Simulation summary

When a V_{As}-Sn_{Ga} pair in GaAs (charge +2, atom: As with 3 Ga at 2.44 to 2.48 Å and 1 Sn at 2.70 Å, 2.7 Å from the defect) is calculated with r2SCAN, the QTAIM atomic charge of As in the ground state is -0.67 e and the change in As Bader charge relative to the perfect crystal is 0.00 e.